DFT results

Task: estimate the r2SCAN meta-GGA result for TlAuS2 in Pmna, No. 53.
Answer: net spin moment 0.0 μ_B/atom

Q: What does HSE06 hybrid DFT give for ZnWN2 in P63mc, No. 186?
A: The calculated min. direct gap is 1.92 eV and the calculated band gap in the presence of spin-orbit coupling is 0.35 eV.